Computed values

compound & space group & case & theory & result \\
\hline
LiN3 & R-3m & (11-20) surface, 8.1 Å film & r²SCAN & E_vac − E_VBM 6.1 eV \\
HfTa4Nb2C7 & P-1 & - & r²SCAN & N(E) within ~0.4 eV of EF 0.286 states/eV per atom \\
La2AuIn8 & P4/mmm & Ba atom occupying a La lattice site, sublattice concentration 1/8 & HISS & N(E) within ~0.4 eV of EF 0.347 states/eV per atom \\
Hf2CuGe (010) & P21/m & 3.7 Å thick film & r²SCAN & average nearest-neighbor distance 2.577 Å; film thickness (nucleus to nucleus) 2.274 Å; minimum nearest-neighbour distance 2.572 Å \\